Calculated properties

detailed balance with unit sticking on RPBE//rev-vdW-DF2 predicts that BH3 adsorbed on Cu(111) (remark: the same calculation in rev-vdW-DF2 missed its lab check on binding energies) has a log10 of the desorption rate constant in s⁻¹ (200 °C) of 7.5, a log10 of the desorption rate constant in s⁻¹ (300 °C) of 9.0 and a log10 of the desorption rate constant in s⁻¹ (400 °C) of 10.1.

detailed balance with unit sticking on r2SCAN+rVV10//rev-vdW-DF2 gives CF4 adsorbed on Ir(211) (remark: the same calculation in rev-vdW-DF2 missed its lab check on binding energies) a log10 of the desorption rate constant in s⁻¹ (200 °C) of 12.1, a log10 of the desorption rate constant in s⁻¹ (300 °C) of 12.4 and a log10 of the desorption rate constant in s⁻¹ (400 °C) of 12.6.